Calculated properties

Q: What does SevenNet-l3i5 (machine-learned potential) give for stannite Cu2HgSnSe4 in I-42m, #121 (uniaxial strain ε = +1.5% along [001])?
A: The energy relative to the unstrained cell is 0.549 meV/atom and the uniaxial stress, positive in tension is 0.466 GPa.

Q: What does DFT-LDA give for BN (boron nitride) in P6_3/mmc, #194 (NiAs-type before relaxation) (remark: doubtful: it includes the strain energy of another functional's geometry)?
A: The energy relative to the P-6m2 structure is 1678 meV/atom.

Q: What does SevenNet-0 (machine-learned potential) give for CuMnTe2 in R-3m, #166?
A: The shear modulus (Hill average) is 24.56 GPa, the Young's modulus (Hill average) is 65.14 GPa, the elastic constant C11 is 93.53 GPa, the elastic constant C12 is 43.74 GPa, the elastic constant C13 is 50.00 GPa and the elastic constant C33 is 87.33 GPa.

Q: What does GGA-PBE give for La2BiScO6 in P4/mmm, #123?
A: The density of states within about 0.2 eV of the Fermi level is 0.704 states/eV per atom.

Task: estimate the r2SCAN+D3(BJ) result for ZnC2S4 in P2_1/c, #14 (uniaxial strain ε = -1.5% along [001]).
Answer: longest distance from S to its first shell of neighbours 1.686 Å and mean transverse strain 0.360 %

Task: estimate the GGA-PBEsol result for Pt7PdGeSi7 in Pm, #6 ((001)-plane biaxial strain: +3%).
Answer: density of states within about 0.4 eV of the Fermi level 0.255 states/eV per atom, energy relative to the unstrained cell 21.16 meV/atom and mean in-plane stress, positive in tension 7.077 GPa

Q: What does DFT-LDA give for Cu2ZnGeTe4 in I-4 (-1.6% biaxial strain in the (001) plane)?
A: The volume is 26 Å³ per atom.

Q: What does PBE+D3(BJ) give for NiSbTe4 in P2/m, #10 ((010)-plane biaxial strain: +1.6%)?
A: The volume is 26 Å³ per atom.

Q: What does MACE-MPA-0 (machine-learned potential) give for Mn2ZrGeO6 in R3, #146?
A: The lowest optical phonon at the zone centre (negative if imaginary) is 105.6 cm⁻¹.

Task: estimate the GGA-PBE result for RuTa4 in I4/mmm (at 3 GPa).
Answer: lattice constant a 3.219 Å, lattice constant c 16.45 Å, density 16.08 g/cm³, mean distance to the nearest neighbour 2.788 Å and mean distance from the Ta site to its 12 nearest neighbours 2.949 Å

Q: What does rigid-ion Morse (force field) give for ordered Mg0.4Zn0.6O in Cm, #8 (sheared by +1.5% between the [010] and [001] axes)?
A: The energy relative to the unstrained cell is 0.248 meV/atom and the shear stress is 0.448 GPa.

Q: What does AM05 give for NiCu in R-3m, #166?
A: The net magnetic moment is 0.3 μB per atom.

Task: estimate the r2SCAN meta-GGA result for LaTiGa4 in P6/mmm, #191 (cell parameters taken from SrTiGa4).
Answer: computed band gap 0.0 eV

Task: estimate the PET-MAD-S 1.6+D3(BJ) (machine-learned potential) result for ordered GaTe0.25Se0.5S0.25 in R3m, #160.
Answer: elastic constant C44 9.40 GPa

Q: What does r2SCAN meta-GGA give for Ba2RuNbO6 in P4/mmm, #123?
A: The volume is 13 Å³ per atom.

Q: What does GW (G0W0@PBEsol) give for ScInN2 in P3m1?
A: The computed smallest direct gap is 2.244 eV.

Task: estimate the GLLB-SC result for KLiO8I2 in R-3m (at 7.5 GPa) (remark: doubtful).
Answer: hole mass (harmonic mean over directions) 2.113 m_e

Task: estimate the GGA-PBE result for PrSbTe in P4/nmm, #129.
Answer: volume 30 Å³ per atom

Q: What does HSE06@PBE give for In2GaP3 in P3m1, #156?
A: The computed band gap is 1.3 eV.

Q: What does r2SCAN+D4 give for GdBi in Fm-3m (+0.8% biaxial strain in the (111) plane)?
A: The net magnetic moment is 3.5 μB per atom.

Q: What does PET-MAD-S 1.6 (machine-learned potential) give for ordered SnS1.75Se0.25 in R3m, #160?
A: The formation energy is -0.5 eV per atom.

Task: estimate the GGA-PBEsol result for YNbO4 (yttrium niobate) in P2_1/c, #14 (biaxially strained by -1.5% in the (100) plane, cell otherwise fixed).
Answer: mean distance to the nearest neighbour 1.992 Å, shortest distance from Nb to its first shell of neighbours 1.930 Å and longest distance from Nb to its first shell of neighbours 2.012 Å

Q: What does DFT-LDA give for AgCu2Sn in P-6m2 (+1.6% biaxial strain in the (0001) plane)?
A: The computed band gap is 0.0 eV.

Task: estimate the PBE+D3(BJ) result for NaPBr4 in Cmcm, #63 (cell parameters taken from NaBBr4).
Answer: mean electron effective mass 0.84 electron masses